Calculations on a randomly mixed alloy of Sr3VMnO7 [I4/mmm] with r2SCAN+U yield a mixing energy of -13.3 meV per atom, a ΔH_mix/[x(1 − x)] of -0.320 eV per shared site, a mass per unit volume of 5.23 g/cm^3 and an excess volume relative to Vegard's law of 3.2 %. Calculations on a randomly mixed alloy of Ga0.867As0.133P [F-43m] with r2SCAN (remark: The cell didn't keep the structure that is given, since it was strained by 5%, so its values are those of a distorted form) yield a mixing energy of 27.9 meV per atom, a ΔH_mix/[x(1 − x)] of 0.483 eV per shared site, a mass per unit volume of 4.08 g/cm^3 and an excess volume relative to Vegard's law of -0.5 %. With r2SCAN+rVV10, we obtain for a randomly mixed alloy of Pt0.762Hf0.238Se2 [P-3m1] a mixing energy of 39.3 meV per atom, a ΔH_mix/[x(1 − x)] of 0.650 eV per shared site, a mass per unit volume of 8.44 g/cm^3 and an excess volume relative to Vegard's law of 3.5 %. With r2SCAN+rVV10, we obtain for a randomly mixed alloy of Mo0.487W0.513S2 [R3m] a mixing energy of -1.6 meV per atom, a ΔH_mix/[x(1 − x)] of -0.020 eV per shared site, a mass per unit volume of 6.28 g/cm^3 and an excess volume relative to Vegard's law of 0.1 %. With r2SCAN, we obtain for a random alloy of Ni3Ge0.25Ga0.75 [Pm-3m] a mixing energy of -0.1 meV per atom, a ΔH_mix/[x(1 − x)] of -0.003 eV per shared site, a net spin magnetic moment per atom of 0.21 μ_B/atom, a mass per unit volume of 9.24 g/cm^3 and an excess volume relative to Vegard's law of 0.1 %. With r2SCAN, we obtain for a randomly mixed alloy of Mn0.75Ta0.25CoGe [Pnma] a mixing energy of 23.3 meV per atom, a ΔH_mix/[x(1 − x)] of 0.374 eV per shared site, a net spin magnetic moment per atom of 1.17 μ_B/atom, a mass per unit volume of 8.98 g/cm^3 and an excess volume relative to Vegard's law of 1.9 %. Calculations on a randomly mixed alloy of Sn0.738Ti0.262O2 [P42/mnm] with r2SCAN yield a mixing energy of 20.2 meV per atom, a ΔH_mix/[x(1 − x)] of 0.313 eV per shared site, a mass per unit volume of 6.27 g/cm^3 and an excess volume relative to Vegard's law of 0.3 %. Calculations on a random alloy of Mo3Se3Te [R-3] with r2SCAN yield a mixing energy of 9.5 meV per atom, a ΔH_mix/[x(1 − x)] of 0.088 eV per shared site, a mass per unit volume of 6.65 g/cm^3 and an excess volume relative to Vegard's law of 0.3 %.